Task: estimate the r2SCAN on HSE06 geometries result for a complex of a N vacancy and Al-site Sc in AlN (charge +2, spin 1/2, about Cs symmetry, nucleus: N with 4 Al at 1.82 to 1.91 Å, 4.71 Å from the atom with the most spin, mean of 2 alike).
Answer: e²Qq/h (¹⁴N) 0.31 MHz and local spin population from Voronoi analysis 0.026 electrons